Calculated properties

compound & system & method & remark & lowest-energy charge state over the entire Si0.75Ge0.25 bandgap [e] \\
\hline
Si dangling bond (backed by two Si and one Ge) with added F near the interface of nitrided SiO2 on Si0.75Ge0.25(110) strained to Si & z = 0.7 Å into Si0.75Ge0.25, with z = 0 at interface 1 & HISS & one site in one model; shallow levels aren't counted; a lower structure may be missing & 0.00 \\